Calculated properties

With r2SCAN+rVV10, we obtain for HfBrCl2 [Amm2, orthorhombic] a formation energy per atom of -1.8 eV atom⁻¹.
With r2SCAN, we obtain for TiFeH2 [Cmmm] (no spin) a formation energy per atom of -0.2 eV atom⁻¹.
Calculations on RbCrClF2 [Cmcm] with r2SCAN+U yield a formation energy per atom of -2.5 eV atom⁻¹.
Calculations on TiVO4 [Pca21, orthorhombic] with r2SCAN yield a formation energy per atom of -2.9 eV atom⁻¹.
Calculations on cubic CdTe with r2SCAN+D3 yield a formation energy per atom of -0.5 eV atom⁻¹. Measurements on CdTe (F-43m) find a formation enthalpy of -22.1 kcal/mol (zincblende).
With PBE, we obtain for Be4SiN4 [P-43m, cubic] a formation energy per atom of -1.0 eV atom⁻¹.
With r2SCAN, we obtain for Cs2Ag2F9 [P422, tetragonal] a formation energy per atom of -1.7 eV atom⁻¹.
With HSE06+D3, we obtain for Sr2CdBr6 [R-3m] a formation energy per atom of -1.8 eV atom⁻¹.
Calculations on NpOsGa [Imma, orthorhombic] with PBE yield a formation energy per atom of -0.1 eV atom⁻¹.
Calculations on Rb2Os2Mo6O27 [P-3, trigonal] with r2SCAN+U yield a formation energy per atom of -1.8 eV atom⁻¹.
With r2SCAN, we obtain for Mn2Co [I4/mmm, tetragonal] a formation energy per atom of -0.2 eV atom⁻¹.
With PBE, we obtain for Na3TmPb2Bi2 [Fmmm, orthorhombic] a formation energy per atom of -0.3 eV atom⁻¹.
With r2SCAN, we obtain for Th2Ti2Fe15 [R-3m, rhombohedral] a formation energy per atom of 0.0 eV atom⁻¹.
Calculations on CsMo3Te3 [P63/m, hexagonal] with r2SCAN+rVV10 yield a formation energy per atom of -0.6 eV atom⁻¹.
With r2SCAN+U, we obtain for Cs5Co2F12 [P4/m, tetragonal] a formation energy per atom of -2.6 eV atom⁻¹.
With r2SCAN+U, we obtain for Na5Co7F24 [P-1, triclinic] a formation energy per atom of -2.4 eV atom⁻¹.
Calculations on CI6Cl3 [Cm] with r2SCAN+D4 yield a formation energy per atom of 0.0 eV atom⁻¹.
With PBE, we obtain for IrSn2 [Fm-3m, cubic] a formation energy per atom of -0.3 eV atom⁻¹.
With r2SCAN+D4, we obtain for SbBr2F [Ama2, orthorhombic] a formation energy per atom of -1.3 eV atom⁻¹.
Calculations on MgZnTi2O6 [R3] with r2SCAN yield a formation energy per atom of -2.9 eV atom⁻¹.
With r2SCAN, we obtain for LiMnCrF6 [R3] a formation energy per atom of -3.0 eV atom⁻¹.
With r2SCAN+rVV10, we obtain for InReO4F2 [P-1, triclinic] a formation energy per atom of -2.1 eV atom⁻¹.
With r2SCAN, we obtain for Sm3Bi [I-4, tetragonal] a formation energy per atom of -0.6 eV atom⁻¹.
With r2SCAN, we obtain for ReF6 [I4/m, tetragonal] a formation energy per atom of -2.3 eV atom⁻¹.
Calculations on NaPd [P63/mmc, hexagonal] with r2SCAN yield a formation energy per atom of -0.1 eV atom⁻¹.
Calculations on GdAsO4 [I41/amd, tetragonal] with r2SCAN yield a formation energy per atom of -2.6 eV atom⁻¹.
With r2SCAN, we obtain for FeNi2Pd [I4/mmm, tetragonal] a formation energy per atom of -0.1 eV atom⁻¹.
Calculations on Ti3Fe2Al3 [P4/mmm, tetragonal] with PBE yield a formation energy per atom of -0.4 eV atom⁻¹.
Calculations on chalcopyrite In0.5Ga0.5As with r2SCAN+rVV10 yield a formation energy per atom of -0.4 eV atom⁻¹.
With r2SCAN, we obtain for YFe4Si2 [Pnnm, orthorhombic] a formation energy per atom of -0.4 eV atom⁻¹.
Calculations on Li10MnFeN4 [P6/mmm, hexagonal] with r2SCAN yield a formation energy per atom of -0.4 eV atom⁻¹.
Calculations on ThFe4As12 [Im-3] with r2SCAN yield a formation energy per atom of -0.3 eV atom⁻¹.